| compound | space group | system | theory | remark | result | experiment |
|---|---|---|---|---|---|---|
| Tl2MnGeCl6 | R-3 | - | DFT (LDA) | not the ground state | magnetization M 0.5 Bohr magnetons per atom | - |
| triclinic Mg2CuAs2O8 | No. 2 | - | DFT-HSE06 | - | V/N 12 Å³/atom | - |
| ZrCu2In intermetallic | - | (110)-oriented film, about 9 Å thick, with Au for the outermost Cu | HISS | - | computed band gap 0.0 eV | - |
| trigonal iron gallium boride (Fe6Ga2B) | No. 157 | Ge_Ga, 1 in 6 | DFT-PBEsol | - | mean density of states in a window of roughly ±0.4 eV centred on EF 0.735 states/eV per atom; spin polarization near the Fermi level -30.00 %; net magnetic moment of the simulation cell (spin only) 37.17 μB; largest local magnetic moment (spin contribution) 2.304 μB | - |
| monoclinic Cd3ZnS3Te | No. 6 | - | DFT-r2SCAN | - | bulk modulus K 58 GPa | - |
| monoclinic Cu8In3Sn intermetallic | No. 8 | - | DFT-PBEsol | - | mean density of states in a window of roughly ±0.4 eV centred on EF 0.231 states/eV per atom | - |
| tetragonal strontium palladium copper antimonide (Sr2PdCu4Sb3) | No. 115 | - | DFT-HSE06 | - | mean density of states in a window of roughly ±0.4 eV centred on EF 0.227 states/eV per atom | - |
| monoclinic PdSe6Cl2 | No. 14 | Te_Cl, 25% Te | HSE06+D3(BJ) | - | computed width of the largest electronic gap close to EF 0.331 eV; computed highest occupied to lowest unoccupied eigenvalue gap 0.000 eV | - |
| trigonal strontium aluminum tin oxide (Sr3Al2SnO9) | No. 164 | - | r²SCAN+D3(BJ) | - | formation energy -2.8 eV atom⁻¹ | - |
| Hf2Au3Cu intermetallic | - | (110)-oriented film, about 7 Å thick, with Pd for the outermost Au | DFT-HSE06 | - | computed band gap 0.0 eV | - |
| tetragonal Zr2TiAu intermetallic | No. 123 | - | DFT-PBEsol | without LO-TO splitting | highest optical phonon frequency at Γ 246 cm-1 | - |
| orthorhombic niobium vanadium oxide (NbVO5) | No. 62 | In_V, 1 in 4 | BEEF-vdW | - | largest local magnetic moment (spin contribution) 0.449 μB | - |
| rhombohedral lanthanum yttrium bismuth telluride (LaYBiTe) | No. 160 | Se_Te, 1 in 7 | DFT-r2SCAN | - | ΔE_sub -0.6 eV | - |
| hexagonal tin tungsten molybdenum sulfide (Sn2WMoS8) | No. 187 | Cl_S (site 2 of 4), 12.5% Cl | DFT (LDA) | - | computed highest occupied to lowest unoccupied eigenvalue gap 0.000 eV | - |
| tetragonal scandium zirconium titanium silicide (ScZr4TiSi4) | No. 83 | Ga_Si, 1 in 16 | DFT (LDA) | - | mean density of states in a window of roughly ±0.4 eV centred on EF 0.857 states/eV per atom | - |
| rhombohedral CdCN2 (10-10) | No. 166 | 6.1 Å film | WC | - | conduction band minimum below the vacuum level 4.7 eV | - |
| monoclinic hafnium tantalum vanadium sulfide (HfTaV2S8) | No. 10 | isolated sheet, 1 layer | r²SCAN+D3(BJ) | - | cleaving energy 0.4 J/m2 | - |
| triclinic gallium sulfide (GaS2) | No. 2 | - | PBEsol+D3 | doubtful | direction-averaged hole mass mh (harmonic mean) 2.645 m_e | - |
| Hf2NbGa | P4/mmm | (110) surface, 9.7 Å film | DFT-HSE06 | - | work function Φ 4.4 eV | - |
| monoclinic calcium yttrium oxide (CaYO4) | No. 8 | (010) facet, 7.5 Å film | DFT-r2SCAN | doubtful: the gap is so narrow that the bands may be crossed or inverted | computed direct band gap 0.073 eV | - |
| monoclinic lanthanum copper fluoride (LaCu2F6) | No. 12 | - | DFT-PBEsol | - | lowest zone-center optical phonon frequency (negative if imaginary) 51.76 cm-1 | - |
| tetragonal uranium molybdenum tungsten nitride (U2MoWN8) | No. 139 | - | DFT-PBEsol | - | V/N 11 Å³/atom | - |
| NiBi4 | P4/nbm | (101) surface, 9.0 Å film | DFT-r2SCAN | - | work function Φ 4.0 eV | - |
| Ti6ZnTe2 | P-62m | - | DFT (LDA) | - | mean density of states in a window of roughly ±0.4 eV centred on EF 0.904 states/eV per atom | - |
| cubic Zr2MoRh intermetallic | No. 225 | - | PET-MAD-S 1.6 (machine-learned potential) | - | bulk modulus K 145 GPa | - |
| NaTlO | Pmmn | - | DFT-HSE06 | - | computed width of the largest electronic gap close to EF 1.301 eV; computed highest occupied to lowest unoccupied eigenvalue gap 1.301 eV | - |
| rhombohedral strontium scandium chromium oxide (Sr3ScCrO6) | No. 167 | Ba_Sr, 16.7% Ba | rSCAN | not the ground state | net magnetic moment of the simulation cell (spin only) 6 μB; largest local magnetic moment (spin contribution) 2.774 μB | - |
| HfZr4Zn | P4/mmm | (110) surface, 8.9 Å film | BEEF-vdW | - | work function Φ 4.1 eV | - |
| orthorhombic NbMo2Pt intermetallic | No. 40 | (110) facet, 6.1 Å film | DFT-PBEsol | - | specific surface energy 2.9 J/m2 | - |
| monoclinic BaGeAs2O8 | No. 12 | neutral V_O (site 1 of 3), 36-atom cell | evGW@r²SCAN | - | computed width of the largest electronic gap close to EF 5.749 eV; computed highest occupied to lowest unoccupied eigenvalue gap 5.749 eV | - |
| CdHg2S3 | Imm2 | (010) surface, 12.4 Å film | DFT-HSE06 | - | computed direct band gap 1.575 eV | - |
| kesterite-type Cu2ZnGeS4 | - | Si_Ge, 1 in 4 | LC-ωPBE | - | computed width of the largest electronic gap close to EF 7.003 eV; computed highest occupied to lowest unoccupied eigenvalue gap 7.003 eV | undoped Cu2ZnGeS4 (kesterite, I-4): band gap 1.85 eV (direct) |